When tetragonal zirconium vanadium gallium antimonide Zr₄VGaSb₂ (space group No. 140) is calculated with PBE, the heat of formation is -0.63 eV/atom.
When tetragonal Ce₃Ni₂B₂N₃ (space group No. 139) is calculated with r2SCAN (remark: the magnetic order is undecided), the maximum magnetic moment on an individual atom is 0.51 μB, the magnetisation μ0M is 0.18 T, the absolute spin polarisation at the Fermi level is 12 % and the energy gain of the FM state over the most stable alternative spin configuration is 0.0 meV per magnetic atom.
We ran r2SCAN on Zr6SnSb (space group Pm-3) and found that its heat of formation is -0.44 eV/atom.
We ran r2SCAN on tetragonal Gd₂Ag₂Zn intermetallic (space group No. 127) and found that its density is 8.47 g/cm³, its decomposition energy (negative if stable) is 100 meV atom⁻¹, its cohesive energy is 3.25 eV/atom and its density of states at the Fermi energy is 0.80 per eV per atom.
When Hg2TeO3 (space group Pma2) is calculated with r2SCAN+D4, the net spin moment is 0.00 μB per atom.
When trigonal lanthanum copper zinc arsenide LaCuZnAs₂ (space group No. 156) is calculated with r2SCAN, the density is 6.56 g/cm³, the decomposition energy (negative if stable) is 2 meV atom⁻¹ and the cohesive energy is 3.86 eV/atom.
When hexagonal ytterbium zinc silicide YbZnSi (space group No. 194) is calculated with r2SCAN, the heat of formation is -0.59 eV/atom.
When monoclinic bismuth osmium oxide BiOsO₄ (space group No. 15) is calculated with r2SCAN, the net spin moment is 0.00 μB per atom.